DFT results

Formula & Symmetry & Case & lab value & Method & Remark & Result \\
\hline
Cd2Zn2Se3Te & R3m & (11-20) surface, 4.2 Å film & - & DFT-PBEsol & - & surface energy 0.27 J/m² \\
Cu2HfS3(010) & P21/m & 9.1 Å thick & - & optB88-vdW & - & calculated smallest direct gap 0.384 eV \\
ordered AlP0.5As0.5 & P4/mmm & - & - & DFT-PBEsol & - & bulk modulus 99 GPa \\
Nb4AlSiC2 & P-6m2 & - & - & MACE-MPA-0 (machine-learned potential) & - & lowest optical phonon at the zone centre (negative if imaginary) 82.09 cm⁻¹ \\
Sc2Ni3Si & P63/mmc & - & - & DFT-r2SCAN & - & formation energy -0.75 eV per atom \\
Pd2In3 & P-3m1 & Y substituting for Pd, 16.7% Y doping & - & DFT-HSE06 & - & density of states within about 0.4 eV of the Fermi level 0.320 states/eV per atom \\
Pd4NiCu3 & P4/mmm & neutral Cu-on-Pd antisite, 32-atom cell & - & DFT-r2SCAN & - & mean outward shift of the defect site's first shell of neighbours -0.046 Å; largest shift of a host atom 0.104 Å \\
Ti3AlIr4Co16 & P-43m & - & - & DFT-r2SCAN & doubtful & density of states within about 0.4 eV of the Fermi level 0.955 states/eV per atom; spin polarisation near the Fermi level -50.83 %; largest spin moment on one atom 1.826 μB; energy of mixing from TiIrCo4 and AlIrCo4 in the F-43m structure -0.499 meV/atom \\
KZn4P3(11-20) & R-3m & 8.0 Å thick & - & DFT (LDA) & - & calculated smallest direct gap 0.982 eV \\
alpha-quartz germanium dioxide & P3121 & Pd substituting for Ge, 1 in every 9 substituted & undoped GeO2 (hexagonal, quartz type, P3121): band gap = 6.6 eV & AM05 & doubtful & calculated widest gap near the Fermi level 0.732 eV \\
Sc2V3O8 & C2/m & N substituting for O (next to 1 Sc and 2 V), 1 in every 16 substituted & - & DFT-r2SCAN & - & density of states within about 0.4 eV of the Fermi level 0.272 states/eV per atom; spin polarisation near the Fermi level 99.17 %; net spin moment of the cell 9 μB; largest spin moment on one atom 1.431 μB \\
NaCd4As3 & R-3m & Bi substituting for Cd (4-fold site), 1 in every 16 substituted & - & DFT-HSE06 & - & substitution energy 1.53 eV \\
Ni6Zn2Ge & - & (10-10)-oriented film, film thickness ~12 Å, plane indexed on the ordered lattice, Pd replacing the outermost Ni atoms & - & DFT-HSE06 & - & work function 4.66 eV \\
NaH3N2C2O3 & P21/m & F substituting for O (site 1 of 3), 1 in every 12 substituted & - & DFT-PBEsol & - & net spin moment of the cell 1 μB; largest spin moment on one atom 0.297 μB \\
ordered In0.25Al0.75P & P-4m2 & Hg substituting for Al (site 1 of 2), 1 in every 12 substituted & - & PET-OMat-S (machine-learned potential) & - & substitution energy 2.12 eV \\
Hf2ZnIn(110) & P4/mmm & 6.4 Å thick & - & DFT-r2SCAN & - & calculated band gap 0.00 eV \\
TiTe4(110) & P4/mcc & 9.1 Å thick & - & r²SCAN+SOC & doubtful: it includes the strain energy of another functional's geometry & surface energy 0.09 J/m² \\
La8CuSn2 & P-1 & (010) surface, 12.9 Å film & - & DFT-HSE06 & - & density of states within about 0.2 eV of the Fermi level 0.639 states/eV per atom \\
LiLa2FeO6 & R-3 & - & - & vdW-DF-C09 & not the ground state & largest spin moment on one atom 2.324 μB \\
RuB & I41md & (110) surface, 5.0 Å film & - & DFT-r2SCAN & - & mean distance to the nearest neighbour 2.079 Å; distance between the film's outermost nuclei 3.814 Å; shortest distance between two atoms 2.051 Å \\
HfZr3VN5(110) & I4mm & 6.7 Å thick & - & DFT-HSE06 & not the ground state & magnetic moment 0.17 μB per atom \\
LaAg2Zn2 & - & (100)-oriented film, approximately 8 Å thick, indexed in the unit cell of the ordered structure & - & DFT-PBEsol & - & density of states within about 0.2 eV of the Fermi level 0.615 states/eV per atom \\
RhCo3 & Pm-3m & - & - & PET-OMat-S (machine-learned potential) & - & formation energy 0.05 eV per atom \\
ZrAu(001) & P4/nmm & 12.6 Å thick & - & DFT-PBEsol & - & work function 4.02 eV \\
GaAl2BAs4 & R3m & neutral Al vacancy (site 1 of 2), 32-atom cell, from the pure elements & - & DFT-PBEsol & doubtful & formation energy 3.04 eV \\
Zr5Sn3N & P63/mcm & neutral Zr interstitial, 36-atom simulation cell, with respect to the elemental phases & - & DFT-r2SCAN & - & formation energy 5.21 eV \\
Ca2InGaN2 & P4mm & Yb substituting for Ca (site 1 of 2), 1 in every 8 substituted & - & DFT-r2SCAN & doubtful: a missing or small moment may come from starting with too little spin, or none & lattice constant a 3.607 Å; lattice constant c 7.785 Å; mean distance from the doped site to its 5 nearest neighbours 2.452 Å; change in volume per atom -0.891 % \\
HfInN2 & P4/nmm & - & - & DFT-PBEsol & - & calculated band gap 0.00 eV \\
Ag4Co3IrTe8 & R-3m & - & - & DFT-r2SCAN & - & formation energy -0.06 eV per atom \\
Hf4Zr3C2N5 & Cm & P substituting for C (next to 3 Hf and 3 Zr), 1 in every 6 substituted & - & DFT-PBEsol & - & substitution energy 0.98 eV \\
RbMgBiCl6 & P312 & neutral interstitial Ar, 27-atom simulation cell, with respect to the elemental phases & - & DFT (LDA) & doubtful: it includes the strain energy of another functional's geometry & formation energy 0.21 eV \\
CaPd2Sb & Pnma & La substituting for Ca, 1 in every 8 substituted & - & DFT-r2SCAN & - & density of states within about 0.4 eV of the Fermi level 0.307 states/eV per atom \\